First-principles data

HSE06@PBE run on In2Al2PAs3 [Cm], -2.4% uniaxial strain along [010] finished: calculated band gap = 1.48 eV
DFT-r2SCAN run on HfTiBr8 [P2], on the lattice of HfTiCl8 finished: calculated band gap = 1.76 eV
vdW-DF-cx run on NaMnBi [P4/nmm], +1.5% biaxial strain in the (110) plane finished: calculated band gap = 0.44 eV
DFT-HSE06 run on Hg₂Mg₄Se₅Te [P3m1, no. 156] finished: calculated band gap = 0.58 eV